Calculated properties

At the LAK on r2SCAN geometries level, an In atom (bonded to 5 O at 2.06 to 2.24 Å) in amorphous In-Ga oxide (In:Ga = 1:2) (defect-free, quenched sample 2) (remark: such values missed their lab check, which had only other elements; a learned potential made the glass) shows a C_Q(¹¹⁵In) of 114 MHz.